Computed values

parallel GaS bilayer along the AbbA BccB → AbbA CaaC sliding path, under -2% biaxial strain, stacking listed bottom to top, anions in uppercase; optB86b-vdW (remark: not checked against measurements); lattice constant set equal to that of the correspondingly strained monolayer: 3.520 angstrom; electrostatic potential step change (top − bottom, in vacuum): 34.2 mV; switchable 2D sheet polarization (half the size of the change in dipole per area normal to the plane): 0.152 pC/m; maximum interlayer shear stress: 281 MPa; monolayer C11^2D: 99.1 N/m; monolayer C12^2D: 26.2 N/m